With HSE06, we obtain for Cu2AuHg5 (I4/mmm, #139) (remark: doubtful: the cell and its end members may not have kept one structure) an energy of mixing from Au3Cu and Hg3Cu in the Pm-3m structure of -4.197 meV/atom.